The reaction [S]* + Ru(EtCp)2 → EtCp* + [S]Ru(EtCp) (Ru(EtCp)2 = bis(ethylcyclopentadienyl)ruthenium) at a full inhibitor layer of benzenethiol (bound by PhSH → C6H5* + S* + ½ H2; 1.9 per nm²) on bare Ru(0001) (1.57 nm² cell, gas at 10 Pa) was studied in transition-state theory on optB88-vdW//r²SCAN+rVV10 (remark: not checked against measurements; from a constrained structure, not a true saddle; the separated products may be too high; with estimated vibrations), where its log10 of the net rate per site in s⁻¹, ignoring competing reactions (150 °C) equals -46.0, its log10 of the net rate per site in s⁻¹, ignoring competing reactions (250 °C) equals -36.7 and its log10 of the net rate per site in s⁻¹, ignoring competing reactions (350 °C) equals -30.3.
Within ωB97M-V//r²SCAN+rVV10, RuO4 on the Si(100)-(2×1):Cl surface, one Cl on every dimer atom (coverage 0.85 per nm², reacted: split into Ru (on Si) and 4 × O (on Si), 4 Ru-O bonds opened) (remark: not checked against measurements; other products may be lower) is found to have a reactive adsorption energy from the gas (negative if exothermic) of -10.22 eV.
the antipolar Pbca polymorph of Hf0.5Zr0.5O2 co-substituted with aluminum (6.25% of metal sites) and gallium (6.25% of metal sites) and compensated by oxygen vacancies (3.12% of oxygen sites) (stress-free, one quasi-random Hf14Zr14Al2Ga2O62 cell) was studied in r2SCAN (remark: not checked against measurements), where its shortest edge of the pseudocubic cell equals 5.025 Å, its middle edge of the pseudocubic cell equals 5.055 Å and its longest edge of the pseudocubic cell equals 5.185 Å.
An ordered alloy with As substituting for 1 of 8 N atoms in AlN (space group P63mc) (wurtzite structure, neutral Al8N7As cell of symmetry P3m1, in tension along [0001], other stresses relaxed) was studied in r2SCAN, where its true tensile stress (at 11.2% tensile strain) equals 27.8 GPa and its true tensile stress (at 11.9% tensile strain) equals 27.6 GPa.
aqueous-phase scission of the silicon–oxygen bond in Si(OH)3-OSi(OH)3 (a molecular model for SiO2) by HCl (3 further explicit waters, etchant at 1 mol/L, its parts already together, associative path) was studied in r²SCAN-D4/SMD//B3LYP-D4 (remark: this method missed its lab check), where its Gibbs energy of the reactant complex relative to the separated reactants (25 °C) equals -7.3 kJ/mol, its Gibbs energy of the first transition state relative to the separated reactants (Si-Cl forms and 2 H transfers, 25 °C) equals 65.2 kJ/mol, its Gibbs energy of the intermediate relative to the separated reactants (adduct, 25 °C) equals 67.1 kJ/mol, its Gibbs energy of the second transition state relative to the separated reactants (Si-O breaks, 25 °C) equals 85.4 kJ/mol and its Gibbs energy of the product complex relative to the separated reactants (25 °C) equals 51.6 kJ/mol.
Within ωB97M-V//ωB97X-D3(BJ), the electron-induced dipolar dissociation of gaseous VO2F into F⁻ and VO2⁺ (remark: not checked against measurements) is found to have a thermochemical threshold energy at 0 K of 10.96 eV.
InAs (F-43m) with Se replacing 3.7% of the As atoms (6.6×10²⁰ cm⁻³) (periodic array of neutral dopants, at the undoped r2SCAN+rVV10 lattice, no spin-orbit coupling) was studied in LAK on r²SCAN geometries (remark: the same calculation in HSE06 missed its lab check), where its calculated change in the band gap on doping (between the host-like band edges) equals -0.029 eV.
Within LAK on r²SCAN geometries, an In atom (neighbours O at 2.05, 2.13, 2.14, 2.20, 2.24 and 2.64 Å; nearest metal Ga at 2.82 Å; 4.5 Å from the defect) at an O vacancy (charge +1; the missing O was bonded to 1 Ga and 2 Zn; nearest metals Ga at 1.5 Å, Zn at 2.0 Å, Zn at 2.0 Å, Ga at 2.9 Å and Ga at 3.0 Å) in amorphous InGaZnO4 quenched at 3 K/ps (remark: not checked against measurements; a learned potential made the glass; the isotropic part lacks core polarization; this form is never the stable one in HSE06) is found to have an isotropic ¹¹⁵In hyperfine coupling of 57.5 MHz, a principal ¹¹⁵In hyperfine value (smallest in size) of 55.5 MHz, a principal ¹¹⁵In hyperfine value (middle in size) of 55.6 MHz and a principal ¹¹⁵In hyperfine value (largest in size) of 61.3 MHz.
gaseous SeCl(OiPr)⁻ (doublet, anion of: chloro(isopropoxo)selenium) was studied in ωB97X-D3(BJ), where its zero-point energy equals 2.681 eV.
Within r²SCAN+SOC, CrB-type YSi (remark: not checked against measurements) is found to have a squared Drude plasma energy (along a) of 4.18 eV², a squared Drude plasma energy (along b) of 8.02 eV² and a squared Drude plasma energy (along c) of 30.8 eV².
HfO2 with the monoclinic P21/c structure and dual cation substitution by In (12.5%) and Ta (12.5%) (stress-free, one quasi-random Hf24In4Ta4O64 cell) was studied in HSE06 on r²SCAN+rVV10 geometries (remark: not checked against measurements), where its highest filled level relative to the polar Pca21 phase's (aligned at the anions) equals 0.03 eV and its lowest empty level relative to the polar Pca21 phase's (aligned at the anions) equals -0.24 eV.
Within B2GP-PLYP-D3(BJ)//ωB97X-D3(BJ), the electron-attachment-induced fragmentation of vapor-phase SiHClBr into SiClBr⁻ and neutral H (remark: not checked against measurements) is found to have a thermochemical threshold energy at 0 K of 0.69 eV.
the aqueous reaction SiF3(CH3) + NH2OH → CH4 + SiF3(ONH2) (undissociated molecules at 1 mol/L in pure water, no explicit solvent) was studied in DLPNO-CCSD(T)/CBS//B3LYP-D4 plus ωB97M-V/SMD solvation (remark: checked against only a few measurements), where its Gibbs energy of reaction at 25 °C equals -68.0 kJ/mol.
Within LDA, polar orthorhombic (Pca21) HfO2 with Si on 6.25% of the cation sites ((111) film at 0% biaxial strain, one quasi-random Hf30Si2O64 cell, uniform polarization reversal with the polar and spacer layers swapping roles) (remark: not checked against measurements) is found to have an energy of the reversed state relative to the start, with the dopants left in place of 0.0 meV per formula unit and a spontaneous polarization (half the charge switched along c) of 45.5 μC/cm².
Within optB88-vdW//r²SCAN+rVV10, the reaction O-H* + Ru(tmm)(CO)3 → O-Ru(CO)3(tmm·H)* (Ru(tmm)(CO)3 = tricarbonyl(trimethylenemethane)ruthenium) at a full inhibitor layer of acetylacetone (enol) (bound by Hacac + OH* → C5H7O2* + H2O; 3.6 per nm²), less one molecule per cell, on amorphous Al2O3 surface with an OH density of 7.2 nm⁻² (1.11 nm² cell) (remark: not checked against measurements; one patch of a glass that a learned potential made; the slab has a lower form) is found to have a reaction energy (from the separated reactants to the adsorbed products) of 0.07 eV.
the gas-phase reaction [Ga(OtBu)3]2 → 2 Ga(OtBu)3 was studied in r²SCAN-D4//PBE0-D3(BJ) (remark: not checked against measurements), where its dissociation enthalpy at 298 K equals 193.8 kJ/mol.